First-principles data

| Compound | Space group | System | Theory | Remark | Result | observed |
|---|---|---|---|---|---|---|
| rutile TiO2 | P42/mnm, #136 | - | WC | - | calculated direct gap E_g,dir 1.795 eV | smallest direct gap 3.2 eV (rutile) |
| NiSi(110) slab | Pmmn, #59 | 8.8 Å film | r²SCAN | doubtful: it includes the strain energy of another functional's geometry | E_surf 1.00 J/m2 | - |
| HfTaSi2 | R-3m | (11-20) surface, 3.7 Å film | PBE | doubtful: it includes the strain energy of another functional's geometry | E_surf 1.73 J/m2 | - |
| YSc2N3 | P2/m, #10 | neutral Y on the Sc site (site 1 of 3), 24-atom cell, from the pure elements | SevenNet-l3i5 (machine-learned potential) | - | formation energy 0.44 eV | - |
| ordered In0.5Ga0.5S | R3m, #160 | sheet, 3 layers | LDA | - | calculated direct gap E_g,dir 1.003 eV | - |
| HfO2 | P42/nmc | neutral O vacancy, 24-atom cell, Hf-rich | AM05 | doubtful: it includes the strain energy of another functional's geometry | formation energy 1.07 eV | - |
| Si2CO2 | I-4m2, #119 | sheet, 3 layers | LDA | - | electron affinity χ 4.94 eV | - |
| In3AlN4 | P3m1 | - | LDA | - | V/N 14.0 Å³/atom | - |
| SiO2 | C2 | - | HSE06@PBE | - | calculated maximum gap around the Fermi energy 7.610 eV; calculated energy of the lowest unoccupied state relative to the highest occupied state 7.610 eV | SiO2 (quartz, P3121): band gap 9.0 eV (approximate) |
| phenacite-type Ge3N4(0001) slab | - | 7.7 Å film | PBE | doubtful: it includes the strain energy of another functional's geometry | E_surf 1.95 J/m2 | - |
| MnPdAs | P31m, #157 | neutral vacancy on the As sublattice (next to 3 Mn and 6 Pd), 27-atom cell | PBE | - | mean outward NN displacement Δr around the defect -0.199 Å; largest host-atom relaxation distance 0.391 Å | - |
| Pt4Pd(100) slab | C2/m, #12 | 12.0 Å film | EAM (force field) | - | E_surf 2.29 J/m2 | - |